Calculated properties

We ran PET-OMat-S (machine-learned potential) on AlNb$_{4}$N$_{5}$ (C2/m) ((100) biaxial strain, ε = -2%) and found that its volume is 10.3 Å³ per atom.